DFT results

| Crystal | Space group | Method | Result |
|---|---|---|---|
| orthorhombic InFe<sub>2</sub>Sc<sub>6</sub> | Immm | DFT (r2SCAN) | calculated energy gap 0.0 eV |
| tetragonal AlZn<sub>3</sub>Zr<sub>4</sub> | P4/mmm | DFT (r2SCAN) | density of states at the Fermi level 0.58 per eV per atom |
| Sn4Sb2AsSe | Fmm2 | r2SCAN+rVV10 | ε″ (interband, 3 eV) 14; ε″ (interband, 5 eV) 3.9 |
| CrMnP | Pnma | DFT (r2SCAN) | max. atomic-sphere spin moment m<sub>s</sub> 2.68 μB; energy of the most stable non-altermagnetic spin configuration with respect to the most stable altermagnetic one -0.7 meV per magnetic atom |
| monoclinic Ga<sub>2</sub>RuPa | P2<sub>1</sub>/m | DFT (r2SCAN) | plasma frequency 2.97 eV; r.m.s. Fermi speed 3.06 ×10⁵ m/s; ρ<sub>0λ</sub> product 18.1 ×10⁻¹⁶ Ω m²; smallest principal plasma frequency 2.14 eV; maximum plasma frequency 3.64 eV; resistivity–mean free path product along the best axis 13.1 ×10⁻¹⁶ Ω m² |
| orthorhombic SnPd<sub>2</sub>Ba<sub>2</sub> | Fdd2 | DFT (r2SCAN) | modulus of elasticity in shear 16.2 GPa; modulus of elasticity in tension 43.1 GPa; Poisson's ratio 0.33; density ρ 7.06 g/cm³; B 41.2 GPa; universal anisotropy 0.84 |
| monoclinic Ga<sub>3</sub>Cu<sub>8</sub> | C2/m | DFT (r2SCAN) | avg. Bader vol. (Cu) 12.0 Å^3; avg. Bader vol. (Ga) 12.9 Å^3 |
| Na3CrTi2S6 | C2/m | DFT (r2SCAN) | density of states at the Fermi level 0.31 per eV per atom |
| tetragonal Al<sub>3</sub>Au<sub>5</sub> | P4/mmm | DFT (r2SCAN) | electron occupation of the 5d subshell per gold atom 9.6; E<sub>F</sub>-referenced center of mass of the occupied Au 5d partial DOS -5.45 eV; electron occupation of the 3p subshell per aluminum atom 2.4; E<sub>F</sub>-referenced center of mass of the occupied Al 3p partial DOS -4.74 eV |
| hexagonal Al<sub>3</sub>CuNi<sub>2</sub>Hf<sub>3</sub> | P-62m | DFT (r2SCAN) | PDOS(E<sub>F</sub>) of hafnium 5d orbitals per eV per atom of Hf 0.55; PDOS(E<sub>F</sub>) of nickel 3d orbitals per eV per atom of Ni 0.33; PDOS(E<sub>F</sub>) of copper 3d orbitals per eV per atom of Cu 0.059; PDOS(E<sub>F</sub>) of aluminum 3p orbitals per eV per atom of Al 0.19 |
| rhombohedral SnTi<sub>2</sub>N | R3m | DFT (r2SCAN) | EFG tensor eigenvalue V<sub>zz</sub> for Sn -26.5 ×10²¹ V/m²; Sn-site field-gradient asymmetry parameter 0.00; EFG tensor eigenvalue V<sub>zz</sub> for N -0.15 ×10²¹ V/m²; N-site field-gradient asymmetry parameter 0.00; absolute value of the nuclear quadrupole coupling constant of nitrogen 0.074 MHz; highest NQR transition frequency for N 0.055 MHz |
| triclinic NaScGe₂Cl₈ | P-1 | r2SCAN+rVV10 | hole mass along an axis tilted 21° from [110] 0.90 m_e; hole band mass in a direction inclined at 21° to [100] 1.5 m_e; hole mass 8° off the ab-plane normal 3.9 m_e |